Crystal; Case; Method; Remark; Result
reaction Sc(N(CH3)2)* → Sc(CH3NCH2)* + H* on Al/Sc-terminated Al3Sc(111); -; r2SCAN+rVV10//rev-vdW-DF2; this method puts whole depositions too far uphill; reaction energy with each species adsorbed separately 0.04 eV
a-Si3N4 slab terminated by NH2 (4.3 nm⁻²) and NH (4.3 nm⁻²); "reaction Ru(C6H6)(chd) → Ru(C6H6)* + chd (Ru(C6H6)(chd) = (benzene)(1,3-cyclohexadiene)ruthenium) at a full inhibitor layer of acetic acid (bound by AcOH + NH2* → C2H3O2* + NH3; 4.3 per nm²), less one molecule per cell,, 1.16 nm² cell"; r2SCAN+rVV10; "not checked against measurements; its edge-sharing tetrahedra may be unusually reactive; one patch of a glass that a learned potential made; the slab has a lower form"; reaction energy between isolated reactants and isolated products 1.91 eV
a-HfO2 with an OH site density of 6.7 sites/nm²; reaction Ru(dmbd)(CO)3 → Ru(dmbd)(CO)2* + CO (Ru(dmbd)(CO)3 = tricarbonyl(2,3-dimethylbutadiene)ruthenium), 1.19 nm² cell; optB88-vdW//r2SCAN+rVV10; "not checked against measurements; one patch of a glass that a learned potential made; other bonds change too"; "reaction energy to the adsorbed products, relative to the separated reactants 0.26 eV; reaction energy between isolated reactants and isolated products 0.48 eV; product desorption energy 0.23 eV"
cleavage reaction N2H4(a) → 2 NH2(a) on the (CH3)3CN-covered Mo(110) facet (1.7 (CH3)3CN per square nanometre); 1.75 nm² cell; optB88-vdW//rev-vdW-DF2; not checked against measurements; reaction energy with each species adsorbed separately -2.81 eV
amorphous SiO2 with a methylated surface, used as a model of SiOCH, having 2.8 Si-CH3 and 1.4 OH per square nanometer; reaction O-H* + SiH2I2 → O-SiH2I* + HI, 1.45 nm² cell; ωB97M-V//r2SCAN+rVV10; "not checked against measurements; one patch of a glass that a learned potential made; the slab may have a lower form"; "reaction energy to the adsorbed products, relative to the separated reactants -0.82 eV; reaction energy between isolated reactants and isolated products -0.62 eV; product desorption energy 0.20 eV"
splitting of SiH3SiH2SiH2* into SiH3SiH2* + SiH2* on the mixed nickel/silicon-terminated NiSi(111) surface; -; r2SCAN+rVV10//rev-vdW-DF2; not checked against measurements; reaction energy with each species adsorbed separately -0.69 eV
a-Ta2O5 with chemisorbed Ru(EtCp) (OH: 4.7 nm⁻², bound through O, formed from Ru(EtCp)2 + O-H* with EtCpH released); reaction Ru(EtCp)* + H2 → RuH* + EtCpH, 1.27 nm² cell; rev-vdW-DF2//r2SCAN+rVV10; "not checked against measurements; one patch of a glass that a learned potential made; other bonds change too; the slab has a lower form"; reaction energy to the adsorbed products, relative to the separated reactants 0.25 eV
the reaction CH2CHC* → CHCHC* + H* on Co/Si-terminated CoSi(100); -; optB88-vdW//rev-vdW-DF2; not checked against measurements; reaction energy with each species adsorbed separately 0.36 eV
the reaction SiCl2F* → SiClF* + Cl* on Ru/Si-terminated CsCl-type RuSi(110); -; rev-vdW-DF2; not checked against measurements; reaction energy with each species adsorbed separately 0.43 eV
reaction TaH3Cp2* → TaH2Cp2* + H* on Si-terminated TaSi2(10-12); -; rev-vdW-DF2; this method puts whole depositions too far uphill; reaction energy with each species adsorbed separately -0.94 eV
bare Cu(111); reaction RuCpEt(CO)2 → Ru(C5H5)(CO)2* + Et* (RuCpEt(CO)2 = dicarbonyl(cyclopentadienyl)(ethyl)ruthenium), 0.88 nm² cell; r2SCAN+rVV10; not checked against measurements; reaction energy to the adsorbed products, relative to the separated reactants -1.69 eV
the reaction Al(Me-amd)(CH3)2* → Al(Me-amd)(CH3)* + CH3* on Al/Ir-terminated IrAl(110); Me-amd: N,N'-dimethylacetamidinate; RPBE//rev-vdW-DF2; this method puts whole depositions too far uphill; reaction energy with each species adsorbed separately -0.62 eV
reaction cyclo[CCCHCHCHCH]* → CHCHCHCHCC* on Si-terminated tetragonal WSi2(112); -; RPBE//rev-vdW-DF2; "not checked against measurements; the surface itself rearranges"; reaction energy with each species adsorbed separately 1.00 eV
dissociation of adsorbed TiNF3 into adsorbed TiF3 and adsorbed N on the N/Ti-terminated (100) surface of TiN; -; r2SCAN+rVV10//rev-vdW-DF2; this method puts whole depositions too far uphill; reaction energy with each species adsorbed separately 3.00 eV
cyclo[CCHCHCHCH]* → cyclo[CCCHCHCH]* + H* on Si-terminated PtSi(011) (b < a < c); -; optB88-vdW//rev-vdW-DF2; not checked against measurements; reaction energy with each species adsorbed separately 0.07 eV
the reaction CH2N* → CH2* + N* on Mo/N-terminated β-Mo2N(001); -; optB88-vdW//rev-vdW-DF2; not checked against measurements; reaction energy with each species adsorbed separately -0.28 eV
the reaction HCN* → CN* + H* on Si/Ti-terminated C54-TiSi2(131) (axes a < b < c); -; rev-vdW-DF2; "not checked against measurements; the surface itself rearranges"; reaction energy with each species adsorbed separately 0.13 eV
the reaction cyclo[C(CHC)CHCHCHCH]* → CHCHC(CHC)CHCH* on Co(0001); -; rev-vdW-DF2; not checked against measurements; reaction energy with each species adsorbed separately 0.28 eV
CH2N(a) → HCN(a) + H(a) on the Si-terminated (110) face of Mo3Si; -; rev-vdW-DF2; not checked against measurements; reaction energy with each species adsorbed separately 0.60 eV
W(110) with a terrace F coverage of 3.5 nm⁻²; etch step *WF3 + *F → WF4(g) (the W is an adatom, and takes F from the terrace), 1.13 nm² cell; r2SCAN+rVV10; not checked against measurements; surface reaction energy before product desorption 0.26 eV
reaction Al(N(CH3)2)(iPr-amd)* → Al(N(CH3)2)* + iPr-amd* on Al-terminated θ-CuAl2(001); iPr-amd: N,N'-diisopropylacetamidinate; rev-vdW-DF2; this method puts whole depositions too far uphill; reaction energy with each species adsorbed separately 0.15 eV
cyclo[C(CH2CH3)CH2CH2CH2CH2]_ads → cyclo[C(CH2CH3)CH2CH2CH2CH]_ads + H_ads at the ruthenium (0001) surface; -; RPBE//rev-vdW-DF2; not checked against measurements; reaction energy with each species adsorbed separately -0.70 eV
the reaction Mo((CH3)3CN)2(N(CH3)2)* → Mo((CH3)3CN)2* + N(CH3)2* on Si-terminated tetragonal MoSi2(112); -; optB88-vdW//rev-vdW-DF2; this method puts whole depositions too far uphill; reaction energy with each species adsorbed separately -0.62 eV
Si(100)-(2×1), with one H on each dimer atom; reaction Si-H* + GeH4 → Si-GeH3* + H2, 1.18 nm² cell; optB88-vdW//r2SCAN+rVV10; not checked against measurements; reaction energy (from the separated reactants to the separated products, with the product in its lowest form found) -0.39 eV